otherwise uncovered silicon (001) surface with 2×1 periodicity, reaction Cl* + H* → HCl(g) (recombinative desorption) at facing atoms of two dimer rows (Si-Cl and Si-H), 2.36 nm² cell
functional: transition-state theory on rev-vdW-DF2//r2SCAN+rVV10
remark: r2SCAN+rVV10 missed its lab check on barriers; a spin crossing wasn't calculated; a state with two lone dangling bonds may have a lower, spin-polarized form; the products lie above the transition state
log10 of the rate coefficient for crossing the barrier, in s⁻¹, at 400 °C: 0.2
log10 of the rate coefficient for crossing the barrier, in s⁻¹, at 600 °C: 3.3
log10 of the rate coefficient for crossing the barrier, in s⁻¹, at 800 °C: 5.3
log10 of the rate coefficient for crossing the barrier, in s⁻¹, at 1000 °C: 6.6